Computed values

NbV3O8 (C2/m, No. 12) | r²SCAN-L (remark: doubtful: it includes the strain energy of another functional's geometry) | excess enthalpy over a mechanical mixture of Cmcm VO2 and Cmcm NbO2 -22.86 meV per atom